First-principles data

Cu3WSe5 in No. 113; r²SCAN+rVV10; formation energy -0.30 eV/atom
CrSn2O6 in No. 14; r²SCAN+U+rVV10; formation energy -1.98 eV/atom
RuV2O5 in C2; r²SCAN+U; formation energy -2.05 eV/atom
HfO(NO3)2 in P-1; r²SCAN+rVV10; formation energy -1.30 eV/atom
MnRu2Se5 in No. 36; r²SCAN+rVV10; formation energy -0.59 eV/atom
PbMg2O4 in No. 74; HSEsol; formation energy -1.97 eV/atom
FePdSbO5 in P2/m; r²SCAN+U+rVV10; formation energy -1.40 eV/atom
AgHg2InTe4 in No. 82; r²SCAN+rVV10; formation energy -0.24 eV/atom
TbY7H16 in No. 225; DFT (r2SCAN); formation energy -0.80 eV/atom
CuVF4 in Cmmm; r²SCAN+U; formation energy -2.47 eV/atom
W3RhP2 in R-3m; r²SCAN+rVV10; formation energy -0.08 eV/atom
Au4MoO4 in No. 14; DFT (r2SCAN); formation energy -0.91 eV/atom
ScIrS3 in P2/c; r²SCAN+rVV10; formation energy -1.24 eV/atom
Y3CuTe5 in No. 8; DFT (r2SCAN); formation energy -1.40 eV/atom
Ga2S3 in No. 44, spin-restricted; r²SCAN+rVV10; formation energy -0.81 eV/atom [observed: Ga2S3 (Cc): formation enthalpy -122.8 kcal/mol (298 K)]
Ga2O in Pca21; DFT (r2SCAN); formation energy -1.09 eV/atom [observed: Ga2O (phase not stated): formation enthalpy -82 kcal/mol (298 K)]
Y4Rh7Ge6 in No. 229; revTPSS; formation energy -1.01 eV/atom
calcite-type MgCO3; r²SCAN+U; formation energy -2.30 eV/atom [observed: formation enthalpy -1112.9 kJ/mol (298 K)]
Zn17Sc22O24 in No. 147, spin-restricted; DFT (r2SCAN); formation energy -2.51 eV/atom
Zn2CrS4 in Pnnm; r²SCAN+rVV10; formation energy -0.84 eV/atom
ZnSnSe2 in I4/mcm; r²SCAN+rVV10; formation energy -0.46 eV/atom
La3MoO6 in No. 148; r²SCAN+U; formation energy -3.32 eV/atom
Ti2AsF in No. 139; r²SCAN+rVV10; formation energy -1.60 eV/atom
FeO3 in No. 12; r²SCAN+U; formation energy -0.62 eV/atom
V2RuAg in P4/nmm; DFT (r2SCAN); formation energy -0.08 eV/atom
FeNi3Ge3As in Pm; DFT (r2SCAN); formation energy -0.19 eV/atom
SnSi3 in Cm; DFT (r2SCAN); formation energy 0.06 eV/atom
Sc3TiMnP5 in P63/mmc; r²SCAN+rVV10; formation energy -1.38 eV/atom
BaMgVF6 in No. 4; r²SCAN+U; formation energy -3.62 eV/atom
MnFe5B3 in No. 38; DFT (r2SCAN); formation energy -0.17 eV/atom
Ba8Mn3Ta4O24 in P-3m1; r²SCAN+U; formation energy -3.02 eV/atom
CdSnSb2 in No. 115; r²SCAN+rVV10; formation energy -0.04 eV/atom